Computed values

crystal; space group; case; method; remark; result
Al2BiSb; I-42d; (101) surface, ending in half a plane of Bi over Al; r2SCAN+rVV10; -; "mean surface energy γ 0.83 J m⁻²; empty surface state depth below E_C 0.56 eV; average isotropic surface stress (positive = tensile) 1.8 N/m"
trigonal Sr2BaAs2; P-3m1; Sr_i; DD-RSH-CAM; further charges may be stable; "(+2/+1) thermodynamic transition level above the valence band edge 2.14 eV; (+2/+1) thermodynamic transition level below the conduction band edge 0.18 eV; (+1/0) thermodynamic transition level above the valence band edge 2.28 eV; (+1/0) thermodynamic transition level below the conduction band edge 0.04 eV"
tetragonal RhLaGe3(100) surface; I4mm; RhLaGe3 termination above RhLaGe3; r²SCAN; -; "surface relaxation Δz of the outer La atoms (relative to the slab center, outward positive) -0.20 Å; surface relaxation Δz of the outer Rh atoms (relative to the slab center, outward positive) -0.17 Å; surface relaxation Δz of the outer Ge atoms (relative to the slab center, outward positive) 0.06 Å"
tetragonal Cu2YGe2(101) surface; I4/mmm; a half-occupied layer of Y termination above Cu; r²SCAN; -; surface relaxation Δz of the outer Y atoms (relative to the slab center, outward positive) -0.38 Å
monoclinic Ga2CaO4; -; Va_O, on the 4e position, fractional coordinates 0.03, 0.53, 0.82; r2SCAN with HSE06 band edges; further charges may be stable; "zero-phonon transition energy for electron capture by the q = +1 defect 2.61 eV; d_FC (electron capture, initial charge state +1) 1.42 eV; average phonon energy ⟨ħω⟩ for electron trapping at a defect of charge +1 50 meV; HR factor S, lower limit (e⁻ capture, charge state +1) 28.5; classical barrier for nonradiative electron capture in the +1 charge state 0.25 eV; peak photon energy emitted if electron capture by the +1 charge state is radiative 1.20 eV"
GaSb; -; H_i-Va_Sb associate; HSE06; "v_Sb–H_i(-1) can rearrange into a lower defect; v_Sb–H_i can rearrange into a lower defect; v_Sb(-1) can rearrange into a lower defect; v_Sb can rearrange into a lower defect; the host may rearrange around H_i(-1)"; binding energy of the complex (positive means attraction) for Fermi level at the conduction band minimum 1.31 eV
cubic Sc4C3; I-43d; Va_C, growth conditions giving the lowest defect formation energy; r2SCAN with HSE06 band edges; further charges may be stable; "formation energy at the VBM for charge state +3 0.97 eV; formation energy at the VBM for charge state +2 0.35 eV; formation energy at the VBM for charge state +1 1.09 eV; formation energy at the VBM for charge state 0 1.97 eV"
Bi3TaO7; P-1; Mn on Ta's site, site 1b at 0 0 0.5, in the growth that favours it most; r2SCAN with HSE06 band edges; further charges may be stable; "formation energy at the VBM for charge state -1 1.88 eV; formation energy at the VBM for charge state -2 3.82 eV; formation energy at the VBM for charge state -3 6.51 eV; formation energy at the VBM for charge state -4 10.25 eV"
GaAl3N4; Pm; (001) surface, ending in GaN over AlN and, on the other side, ending in AlN over AlN and AlN; r²SCAN; -; "mean surface energy γ 2.17 J m⁻²; position of filled surface states above the valence band edge 0.34 eV; empty surface state depth below E_C 0.87 eV; average isotropic surface stress (positive = tensile) -1.7 N/m"
clinopyroxene MgGeO3; -; Va_Ge, growth conditions giving the lowest defect formation energy; r2SCAN with HSE06 band edges; further charges may be stable; "formation energy at the VBM for charge state +2 3.83 eV; formation energy at the VBM for charge state +1 4.42 eV; formation energy at the VBM for charge state 0 5.54 eV; formation energy at the VBM for charge state -1 8.17 eV; formation energy at the VBM for charge state -2 11.64 eV; formation energy at the VBM for charge state -3 14.48 eV"
rutile TiO2; P42/mnm; (100) surface, ending in O over Ti; r²SCAN; -; calculated band gap energy at the crystal face 2.22 eV
zircon VGdO4(101) surface; -; Gd termination above 2 O, from the bulk band edges; r²SCAN; -; IP 5.95 eV
monoclinic MgP2O6; C2/c; F_O, at (0.03, 0.38, 0.4), Wyckoff 8f; r2SCAN with HSE06 band edges; -; "(+1/-1) thermodynamic transition level above the valence band edge 4.94 eV; (+1/-1) thermodynamic transition level below the conduction band edge 2.80 eV"
orthorhombic PdI2O6; Pbca; Li_i; r2SCAN+rVV10 with HSE06 band edges; further charges may be stable; "number of unpaired electrons in the +1 charge state 0.00; number of unpaired electrons in the 0 charge state 1"
tetragonal Cu2CaP2; I4/mmm; -; r²SCAN; -; ΔH_f -0.65 eV/atom
ferroelectric orthorhombic HfO2; -; Ta_Hf-La_Hf associate; PBE0; "some electrons of La_Hf–Ta_Hf(-4) may be the host's own; La_Hf–Ta_Hf(-4) may not be converged"; (-3/-4) thermodynamic transition level above the valence band edge 5.88 eV